1. AgGa2AsSe2 in I-4m2, neutral Ga vacancy: r2SCAN+rVV10 change in total cell magnetization due to one vacancy 0.00 μ_B
2. cubic Laves phase Rh2Sr: r2SCAN density ρ 8.56 g/cm³, signed distance to the hull of all other phases (positive above) -56 meV atom⁻¹, cohesive energy of the solid 4.50 eV/atom, N(EF) 0.78 per eV per atom; vs experimental value: density = 8.605 g/cm³ (Cu2Mg type (C15))
3. Sc2CuSi in P21/m: r2SCAN+rVV10 V/N 17.9 Å³ per atom
4. BiMn2O6 in #162: HSE06 V/N 11.0 Å³ per atom